Cu (Fm-3m), Cl-H pair (Cl on Cu's site and interstitial H), 108-site supercell, 2.46 Å apart, sharing no host neighbours, H beside 5 Cu / r²SCAN / change in total relaxation volume on association of the two defects 1.0 Å3 / greatest distance moved by a host atom 0.15 Å / Cl Bader charge -0.61 e / nearest Cl–Cu separation 2.36 Å / displacement of Cl from the ideal lattice site 0.49 Å / H Bader charge -0.29 e